Computed values

| Formula | Symmetry | Method | net magnetic moment μ [μ_B/atom] |
|---|---|---|---|
| AgCuBr<sub>3</sub> | C2/c, No. 15 | r²SCAN+U+rVV10 | 0.0 |
| MgRhPd<sub>14</sub> | Amm2, No. 38 | r2SCAN | 0.4 |
| La3NpO4Cl4 | P4mm | r2SCAN | 0.3 |
| SrPu<sub>2</sub>O<sub>8</sub> | C2/m, No. 12 | r2SCAN | 0.0 |